At the CCSD(T)//ωB97X-D3(BJ) level, the gas-phase dissociation SiH(NSi2H6) → Si(NSi2H6) + H (remark: not checked against measurements) shows a bond dissociation energy at 0 K of 3.20 eV.

At the r2SCAN-D4//ωB97X-D3(BJ) level, the gas-phase dissociation LaCl2(OMe) → LaCl(OMe) + Cl (remark: not checked against measurements) shows a bond dissociation energy at 0 K of 5.27 eV.

At the r2SCAN-D4//ωB97X-D3(BJ) level, the gas-phase dissociation GeH3(NHMe) → GeH2(NHMe) + H (remark: not checked against measurements) shows a bond dissociation energy at 0 K of 3.23 eV.

According to B2GP-PLYP-D3(BJ)//ωB97X-D3(BJ), vapor-phase GaH3(CO) splitting into neutral GaH3 and CO fragments (remark: not checked against measurements) has a bond dissociation energy at 0 K of 0.32 eV.

At the ωB97M-V//ωB97X-D3(BJ) level, the reaction MgI2(g) → MgI(g) + I(g) (remark: not checked against measurements) shows a bond dissociation energy at 0 K of 3.36 eV.

At the PBE0-D3(BJ)//ωB97X-D3(BJ) level, the gas-phase dissociation GeEtCl2 → GeCl2 + C2H5 (remark: not checked against measurements) shows a bond dissociation energy at 0 K of 1.20 eV.

At the r2SCAN-D4//ωB97X-D3(BJ) level, the gas-phase dissociation GaMe(NHMe) → Ga(NHMe) + CH3 (remark: not checked against measurements) shows a bond dissociation energy at 0 K of 1.14 eV.

According to ωB97M-V//ωB97X-D3(BJ), the reaction LaCl2I(g) → LaClI(g) + Cl(g) (remark: not checked against measurements) has a bond dissociation energy at 0 K of 5.39 eV.